Crystal; Method; Remark; Result
the gas-phase reaction MoCl5(OEt) → MoCl5 + OEt; CCSD(T)//PBE0-D3(BJ); not checked against measurements; bond dissociation enthalpy at 298 K 200.9 kJ/mol
gas-phase reaction B(allyl)Cl2 → BCl2 + allyl; PBE0-D3(BJ); not checked against measurements; "bond dissociation enthalpy at 298 K 355.1 kJ/mol; reaction entropy at 298 K and 1 bar 164 J/(mol K)"